1. WS₂, tungsten recoil atom, 2H polytype, bonded to 6 S, 150-atom cell at 0 K, at r2SCAN+rVV10's lattice, kicked about 3° off the line of one of its bonds, towards that neighbour, 3° from pointing at a bonded neighbour, 130° from the c axis, on a line that passes 0.1 Å from the S atom 2.4 Å ahead, one trajectory after a recoil of 27.1 eV: HSE06 on r2SCAN geometries (remark: not checked against measurements) stored energy E_stored of the displacement damage after structural relaxation 15.25 eV
2. c-In₂O₃, Sn-on-In substitution adjacent to the O vacancy, on the In site with 6 O neighbours at a mean 2.19 Å, net spin 1 μB at charge +2 and 0 μB at charge +1: HISS (remark: one charge is never the lowest (negative U); the pair isn't bound at some charges; the host also self-traps holes; such barriers missed their lab check, and real ones can be far lower) classical barrier for hole capture at charge state +1 (configuration-coordinate diagram) 0.61 eV